Computed values

crystal	symmetry	system	theory	remark	result
Bi8Te3	#166	-	r2SCAN+rVV10	-	wavenumber shift per unit pressure of the highest-lying mode 1.5 cm-1/GPa; mode Grüneisen parameter γ of the highest optical phonon 0.30; minimum of −∂ln ωi/∂ln V over modes with ωi ≥ 50 cm-1 -0.2; bulk modulus of elasticity 32 GPa
Li2B4O7 (lithium tetraborate)	#110	at 300 K	r2SCAN meta-GGA	-	phononic part of the thermal conductivity for heat flow along the crystallographic a axis 3.2 W m-1 K-1; lattice thermal conductivity along the b axis 3.2 W m-1 K-1; κ_lat (c axis) 2.1 W m-1 K-1
barium tetragermanate-type BaSi4O9	#150	-	r2SCAN meta-GGA	-	high-frequency dielectric constant ε∞ 2.86; ε_ionic 5.70; n 1.69; Δn 0.037; normal-incidence reflectivity from ε∞ 0.066; electronic polarizability 15.0 Å³ per formula unit
CaCrP2O7	#2	at 600 K	r2SCAN+U	-	lattice thermal conductivity along the a axis within a single 100 nm grain 1.5 W m-1 K-1; κL ∥ b (within one 100 nm grain) 1.9 W m-1 K-1; c-axis lattice thermal conductivity of a single 100 nm grain 1.1 W m-1 K-1
ScTaO4	Pnc2	-	r2SCAN meta-GGA	-	highest electromechanical coupling k² in the thickness-shear mode 20.7 %; largest effective transverse piezoelectric coefficient of a clamped film 2.03 C/m2; energy harvesting figure of merit in the optimum orientation 17.0 GPa
ZnGaAlTe3Se	#1	holes	HSE06+SOC	-	S (600 K, doping 1e+18 cm⁻³) 550 uV/K; S (600 K, doping 1e+19 cm⁻³) 356 uV/K; S (600 K, doping 1e+20 cm⁻³) 193 uV/K; S (600 K, doping 1e+21 cm⁻³) 87 uV/K
infinite-layer SrCuO2	P4/mmm	O 1s core level, reference: IrO2, in space group 136	r2SCAN meta-GGA	-	XPS binding energy referenced to EF 528.15 eV; XPS chemical shift -1.85 eV; initial-state component of the XPS chemical shift -2.42 eV; final-state screening contribution to the chemical shift 0.58 eV
NaAuO2	Cmcm	-	r2SCAN meta-GGA	without LO-TO splitting	maximum zone-center phonon frequency (no LO-TO splitting) 613 cm-1
RbHoO2	#166	-	r2SCAN meta-GGA	-	percentage lattice strain Δa/a at 1% volume dilatation 0.29; percent expansion of the c axis for 1% volume expansion 0.42
GaAl2Te3	C2/m	electrons	HSE06+SOC	-	S (300 K, doping 1e+18 cm⁻³) -526 uV/K; S (300 K, doping 1e+19 cm⁻³) -329 uV/K; S (300 K, doping 1e+20 cm⁻³) -150 uV/K; S (300 K, doping 1e+21 cm⁻³) -53 uV/K
La4Co3MnO12	#2	-	r2SCAN+U	-	highest lattice vibrational frequency 643 cm-1; average phonon frequency ⟨ω⟩ 310 cm-1; Debye temperature from the mean phonon frequency 595 K; widest phononic band gap 0 cm-1; zero-point vibrational energy 57.7 meV per atom; gravimetric heat capacity at constant volume (298 K) 0.414 J g⁻¹ K⁻¹
HoScO3 (holmium scandate)	#62	-	r2SCAN meta-GGA	-	mean vibrational wavenumber of the Ho sublattice 128 cm-1; mean vibrational wavenumber of the Sc sublattice 306 cm-1; mean vibrational wavenumber of the O sublattice 414 cm-1
Hf3Te2	#139	at 600 K	r2SCAN+rVV10	metallic, and in good metals electrons carry most of the heat; by r2SCAN, their part is 12 W/(m K) at 300 K; the lattice part leaves out scattering by electrons, so may be too high	phononic part of the thermal conductivity for heat flow along the crystallographic a axis 5.6 W m-1 K-1; lattice thermal conductivity along the b axis 5.6 W m-1 K-1; κ_lat (c axis) 0.66 W m-1 K-1
Na5Y4Si4O16F	#82	at 300 K	r2SCAN meta-GGA	-	lattice thermal conductivity along the a axis within a single 100 nm grain 1.5 W m-1 K-1; κL ∥ b (within one 100 nm grain) 1.5 W m-1 K-1; c-axis lattice thermal conductivity of a single 100 nm grain 1.8 W m-1 K-1
Sr3Ni2O6	#167	-	r2SCAN+U and HSE06	-	high-frequency dielectric constant ε∞ 4.55; ε_ionic 8.07; n 2.13; Δn 0.177; normal-incidence reflectivity from ε∞ 0.131; electronic polarizability 18.1 Å³ per formula unit
Ca2In2O5	#46	holes	r2SCAN+SOC	-	S (300 K, doping 1e+18 cm⁻³) 560 uV/K; S (300 K, doping 1e+19 cm⁻³) 362 uV/K; S (300 K, doping 1e+20 cm⁻³) 165 uV/K; S (300 K, doping 1e+21 cm⁻³) 24 uV/K